- clean (111) surface of platinum, C atom (bonded to 2 H, C and S) of intact adsorbed EtSH, surface coverage 0.94 nm⁻²: PBEsol ΔSCF on r²SCAN+rVV10 geometries (remark: its lab check passed, but had no case like this) core-level C 1s binding energy (from the Fermi level, calibrated to one measured line) 284.84 eV
- Hf$_{0.5}$Zr$_{0.5}$O$_2$, polar orthorhombic Pca21 structure, O sublattice 1.56% vacant with no charge compensation, in-plane cell vectors of the polar phase's (001) plane scaled by 0% biaxial strain, own orientation of lowest energy, one special quasi-random Hf$_{16}$Zr$_{16}$O$_{63}$ cell: DFT (PBEsol) (remark: not checked against measurements) energy relative to the polar Pca21 film 0.0 meV per formula unit
- CuAu-I GaAlAs$_2$, Fe$_{Al}$, alloy with ordered site occupancies, growth conditions best suited to forming the defect, μ_Fe − μ_Fe(elemental) = -0.04 eV, μ_Al − μ_Al(elemental) = -1.07 eV: r²SCAN with HSE06 band edges (remark: not checked against measurements) formation energy with Fermi level at valence band top (charge 0) 0.94 eV, formation energy with Fermi level at valence band top (charge -1) 1.86 eV, formation energy with Fermi level at valence band top (charge -2) 3.80 eV, formation energy with Fermi level in mid gap 0.94 eV
- gas-phase silylation Ni(tmeda)Cl2 + SiH2Cl2 → Ni(SiHCl2)(tmeda)Cl + HCl, tmeda: tetramethylethylenediamine: ωB97X-D3(BJ) (ωB97X-V for some structures) activation entropy at 298 K and 1 bar (from separated reactants, triplet path) -177.9 J/(mol K), zero-point contribution to the activation enthalpy (from separated reactants, triplet path) -7.6 kJ/mol
- N dangling bond + H, backed by two Si, near the interface of Si$_3$N$_4$ on polar Al$_{0.25}$Ga$_{0.75}$N faces, 2.8 Å deep in a-Si$_3$N$_4$ beyond interface no. 1 (metal-polar Al$_{0.25}$Ga$_{0.75}$N(0001)): HSE06 hybrid DFT (remark: one site in one model; a lower structure may be missing; not checked against measurements) passivation reaction energy (negative if exothermic) exchanging atoms with H2 molecules (Fermi level at mid-gap of Al0.25Ga0.75N) -2.18 eV
- tetragonal P4mm BaTiO$_3$(001) ferroelectric capacitor with Pt(001) electrodes under short-circuit boundary conditions, 17 cation planes thick, ending in TiO2, fcc Pt strained to fit the film, abrupt single-domain model, with Sn in place of all the outermost cations at its top interface, polarized toward the top interface, reached by spontaneous reversal from the opposite polarity: r²SCAN+rVV10 (remark: not checked against measurements; carriers spilled into the film in r2SCAN+rVV10, so barriers and fields reflect a pinned band edge, not the interface in the reference capacitor) shift of the top interface's electron barrier from the stoichiometric interface's (with the stoichiometric capacitor polarized the opposite way) 1.27 eV
- product complex of the gas-phase abstraction Cu(hfac)(cod) + OH → Cu(cyclo[CH2CH2CHCHCH2CHCHCH])(hfac) + H2O, doublet; cod: 1,5-cyclooctadiene, hfac: hexafluoroacetylacetonate: r²SCAN-D4//ωB97X-D3(BJ) (remark: not checked against measurements) enthalpy at 298 K relative to the separated reactants -168.8 kJ/mol
- bond-breaking step CH$_3$OH* → CH$_3$O* + hydrogen adatom on molybdenum (321) with a preadsorbed (CH$_3$)$_3$CN density of 3.0 nm⁻², 1.67 nm² of surface per periodic cell: r²SCAN+rVV10//rev-vdW-DF2 (remark: the same calculation in rev-vdW-DF2 missed its lab check on clean surfaces' barriers; the layer has a lower arrangement that the search missed; the search may have missed a lower arrangement of the layer; any barrier to entering the layer is left out) energy of the transition state relative to the gas-phase reactant -0.68 eV
- one Ca atom on free-standing monolayer 1T-HfSe2 with two Se vacancies, one in each face and as close as they can be: r²SCAN+rVV10 (remark: this method missed its lab check; may not be converged; the empty opening is metastable) energy relative to the free atom (at the transition state for passing through) -1.50 eV, energy relative to bulk Ca (at the transition state for passing through) 0.74 eV, energy relative to an adatom on the pristine sheet (at the transition state for passing through) 1.96 eV
- a bilayer of BiTeBr (Br-Bi-Te from the bottom) on BiTeBr (Te-Bi-Br from the bottom) in AbC AcB stacking, sites lettered from the bottom, anions in capitals: r²SCAN+rVV10 (remark: not checked against measurements) theoretical band gap 1.85 eV
- Ru$_2$Al$_3$ (I4/mmm, no. 139), antisite disorder, long-range order parameter S = 0.50 (S = 1 fully ordered, S = 0 fully random), ferromagnetic starting moments: r²SCAN on PBEsol geometries (remark: a cell changed shape, which a film might not allow; this functional tends to overestimate metals' moments; relaxed without spin) density of states at the Fermi level 0.45 states/(eV atom), energy above the perfect crystal 0.296 eV/atom
- InP (F$\bar{4}$3m, no. 216), ordered alloy with Si on 1 of 8 P sites, In$_8$P$_7$Si (F$\bar{4}$3m), uncharged cell, stretched in the [111] direction with all other strains free to relax: DFT (PBEsol) true tensile stress (at 15% tensile strain) 11.6 GPa, true tensile stress (at 17.5% tensile strain) 12.2 GPa, true tensile stress (at 18.8% tensile strain) 12.2 GPa, true tensile stress (at 19.4% tensile strain) 12.1 GPa, true tensile stress (at 20% tensile strain) 11.7 GPa
- bixbyite Y$_2$O$_3$, N$_{O}$-H$_{i}$ pair, charge -1, spin 1/2, about C1 symmetry, nucleus: O with 4 Y at 2.22 to 2.29 Å, 2.25 Å from the atom with the most spin: r²SCAN on HSE06 geometries (remark: this charge is never the stable one; in a test radical the isotropic part was over 25% off the all-electron value) isotropic ¹⁷O hyperfine coupling a -15.9 MHz, axial ¹⁷O hyperfine coupling b (A∥ = a + 2b) -3.68 MHz
- adsorbed Co(PF$_3$) on Co/Si-terminated CoSi$_2$(110): rev-vdW-DF2 shortest bond from adsorbate Co to surface Si 2.43 Å, shortest bond from adsorbate Co to surface Co 2.67 Å, Co-P bond length within the adsorbate 2.06 Å, F-P bond length within the adsorbate 1.58 Å
- MoN (Pnma, no. 62), dissolved In, rich limits from the elemental reference phases or the onset of spontaneous vacancy formation, neglecting secondary compound phases: optB86b-vdW on r²SCAN geometries (remark: not checked against measurements; the perfect host can distort, which makes this less sure; this route is in doubt) equilibrium activation energy of diffusion as an interstitial, from its most stable site (Mo-rich) 10.40 eV, equilibrium activation energy of diffusion as an interstitial, from its most stable site (N-rich) 11.47 eV
- Ga$_2$O$_3$ glass, one Ne atom, at one cell's bottleneck, in a ring of 5 Ga and 5 O atoms, centred 1.47 Å from the nearest atom of the undisturbed glass, closest contact Ne to O 2.34 Å: r²SCAN+rVV10 (remark: a learned potential made the glass; bonds of the glass change) length of the hop over the barrier 4.3 Å, largest net move of an atom of the glass in the hop over the barrier 0.4 Å, barrier of that single hop from its shallower side (at coarser settings) 1.31 eV, barrier of that single hop from its deeper side (at coarser settings) 1.37 eV
- the reaction Mo(CO)6* → Mo(CO)5* + CO* on Mo/Si-terminated tetragonal MoSi2(110): harmonic transition-state theory on RPBE//rev-vdW-DF2 (remark: a pose with a barely broken bond is lower; DFT didn't follow the whole path; the saddle is mainly another motion than the bond's breaking) log10 of the backward rate constant in s⁻¹ (300 °C, per site at unit coverages) -8.9
- amorphous indium gallium zinc oxide with an atomic ratio of In:Ga:Zn = 5:1:3, O atom (bonded to 3 In and 1 Zn; 3.02 Å from the defect) at interstitial H (charge -1; as a hydroxyl; nearest metals Zn at 2.6 Å, In at 2.6 Å, Ga at 2.6 Å, Zn at 2.6 Å and Ga at 2.7 Å): LAK on r²SCAN geometries (remark: such values missed their lab check; a learned potential made the glass; it may ionize in a larger cell; metals trap two of the electrons, and in HSE06 such forms are almost never as stable as charge +1; includes a lasting rearrangement of the glass) quadrupole coupling C_Q of ¹⁷O 1.95 MHz
- (111) face of bare aluminum, ordered monolayer of the phosphonic acid C11H23O3P (R-PO(OH)2 → RPO3H* + ½ H2, R = undec-10-enyl), molecules packed at 3.63 per nm², 1 to a cell: r²SCAN+rVV10 on rev-vdW-DF2 geometries (remark: not checked against measurements) work function of the uncoated surface 4.17 eV
- thermal ALD of RuAl on Al/Ru-terminated RuAl(110) from Ru3(CO)12, then AlH(CH3)2, doses: 10 Pa for 2 s then 100 Pa for 10 s, with 5 s purges: a mean-field microkinetic model on rev-vdW-DF2 (worse than guessing on published processes) (remark: this model missed its lab check; growth from the precursor alone may be false; the model has no sink for the precursor's carbon, so any that stays limits growth; saturation is unsure, as dense layers rebuild the surface; no growth of RuAl, with solid C favoured; that may be false, as this functional puts deposition too far uphill) net Al growth per cycle (100 °C) 0.00 atoms/nm², net Ru growth per cycle (100 °C) 0.00 atoms/nm², net Al growth per cycle (300 °C) 0.00 atoms/nm², net Ru growth per cycle (300 °C) 0.00 atoms/nm², net Al growth per cycle (400 °C) 0.00 atoms/nm², net Ru growth per cycle (400 °C) 0.00 atoms/nm²
- amorphous Ga-Zn oxide (Ga:Zn = 1:5), O atom (bonded to 4 Zn; 3.15 Å from the defect) at an O vacancy holding one H (charge -1; as H on metal; the missing O was bonded to 1 Ga and 3 Zn; nearest metals Ga at 1.7 Å, Zn at 1.8 Å, Zn at 2.3 Å, Zn at 2.6 Å and Zn at 3.1 Å): r2SCAN meta-GGA (remark: such values missed their lab check; a learned potential made the glass; it may ionize in a larger cell; metals trap two of the electrons, and in HSE06 such forms are almost never as stable as charge +1) quadrupole coupling C_Q of ¹⁷O 2.89 MHz, field-gradient asymmetry η 0.68
- bromellite (BeO), As$_{O}$, uncharged, spin moment 1 μ$_B$ per defect, 1e20 defects per cm³: r²SCAN + T-matrix and Boltzmann transport (remark: this method missed its lab check; leaves out scattering by the defect's spin or reorientation) lattice thermal conductivity at 300 K (perpendicular to c) 109 W/(m K), lattice thermal conductivity at 300 K (along c) 124 W/(m K)
- reaction Ni(EtCp)2* → Ni(cyclo[C(CHCH3)CHCHCHCH])(EtCp)* + H* on Al/Ni-terminated NiAl(110) precovered with 4.9 C2H5 per nm², 1.64 nm² of surface per periodic cell: harmonic transition-state theory on RPBE//rev-vdW-DF2 (remark: may be too fast, as any rise to the separated fragments isn't counted; the reactant is unbound in this method, so this means little) log10 of the forward rate constant in s⁻¹ (200 °C) 1.1, log10 of the forward rate constant in s⁻¹ (300 °C) 3.2, log10 of the forward rate constant in s⁻¹ (400 °C) 4.7
- free-standing (101) slab of tetragonal (P42/nmc) ZrO$_2$ with 5 cation layers, hkl in the 3.6 × 3.6 × 5.2 Å cell setting, 3 NH$_3$/45 Å² adsorbed on each face: r²SCAN+rVV10 (remark: not checked against measurements) change from the bulk in the spacing between cation layers 1 and 2 (counted from the surface, mean of both faces) 0.5 %, change from the bulk in the spacing between cation layers 2 and 3 (counted from the surface, mean of both faces) 0.3 %